1. tetragonal BaAgSeF [P4/nmm]: r2SCAN shear modulus 24 GPa, Young's modulus 63 GPa
2. rhombohedral Sr6Nb7O21 [R-3]: PBEsol+DMFT at 600 K magnetic ions' share of the states at the poorer edge of the gap by DMFT, taken as 0 if there is no gap or a wide band sets it 0.00 %
3. (10-17) rhombohedral Co10Ge3O16 surface [R-3m]: r2SCAN (remark: may be polar) surface energy 1.29 J/m2
4. orthorhombic RbNiCoF6 [Imma]: r2SCAN+U shear modulus 30 GPa, Young's modulus 77 GPa